[r2SCAN-D4/SMD//B3LYP-D4] Si–Ge bond cleavage in SiH2(GeH3)-GeH3 (a cluster model of SiGe) by H3PO4 in aqueous solution, 1 M etchant, +3 explicit H2O, direct reaction, no adduct formed (remark: this method missed its lab check; ωB97M-V's barriers for Ge and SiGe are far above those from measured etch rates): effective activation Gibbs energy at 25 °C (maximum rise above the lowest preceding minimum, reactants included) = 115.8 kJ/mol, log10 of the per-bond transition state theory rate in s⁻¹ at 25 °C in 1 M etchant = -7.5
[r²SCAN] a-In-Ga-O (cation ratio In:Ga = 3:1), O atom (bonded to 1 In and 2 Ga; 4.00 Å from the defect) at interstitial H (charge -1; as H on metal; nearest metals In at 1.9 Å, In at 2.0 Å, In at 3.2 Å, In at 3.4 Å and In at 3.5 Å) (remark: such values missed their lab check; a learned potential made the glass; usually not the lowest form at this charge): NQCC C_Q for ¹⁷O = 5.84 MHz, asymmetry parameter η of the electric field gradient tensor = 0.41